Crystal, Symmetry, Theory, Remark, Result
ordered Ga2Se0.5S2.5, P1, r2SCAN+rVV10, -, mass per unit volume 3.95 g/cm3; decomposition energy (negative if stable) 4 meV/atom; cohesive energy 3.81 eV/atom
Ho3GaS6, Cmc21, "G₀W₀@r2SCAN, before the exciton", 4f levels left out, calculated G0W0 band gap without excitonic effects 3.60 eV
Al2VO4(PO4), C2, r2SCAN+U, -, mean atomic volume 16.6 Å3/atom
LuAgAl, P-62m, r2SCAN, -, calculated Eg 0.00 eV
CsFeF4, Cmcm, PBE, -, magnetic moment per atom 0.00 μB per atom
Na3Mg2PCl4, R-3m, G0W0 with the Bethe-Salpeter equation (from r2SCAN), -, lowest zero-momentum exciton energy EX (G0W0/BSE) 4.06 eV; calculated electron–hole binding energy counted in the optical gap E_opt 0.47 eV
lithium nickel oxide LiNiO2, P2/c, r2SCAN, -, mean atomic volume 8.3 Å3/atom
Hf3Ni2Rh3B, P-62m, r2SCAN, -, shear modulus 106.1 GPa; Young's modulus E 273 GPa
EuTl, Pm-3m, r2SCAN, -, compression modulus 37 GPa
manganese molybdenum oxide Mn2MoO6, P42/mnm, r2SCAN+U, -, mean atomic volume 10.3 Å3/atom
spinel Co3O4, -, r2SCAN+U, -, spin polarisation of the current along its most favourable direction 0.0 %; maximal altermagnetic spin-splitting energy 0.00 eV; mean altermagnetic band splitting 0.000 eV
SrPdCd2, Cmcm, r2SCAN, -, calculated Eg 0.00 eV
cesium silver oxide Cs3AgO, P63/mmc, HSE06, -, calculated direct band gap 2.24 eV
Li2Ba2WO6, R-3m, HSE06, -, calculated direct band gap 4.61 eV; mass per unit volume 6.42 g/cm3; decomposition energy (negative if stable) 2 meV/atom
NaC2N3, C2, r2SCAN, -, mass per unit volume 2.14 g/cm3; decomposition energy (negative if stable) 32 meV/atom; cohesive energy 5.33 eV/atom
lithium nickel aluminum oxide Li3Ni2Al3O8, R-3m, r2SCAN, -, mass per unit volume 4.33 g/cm3; decomposition energy (negative if stable) 5 meV/atom; cohesive energy 5.48 eV/atom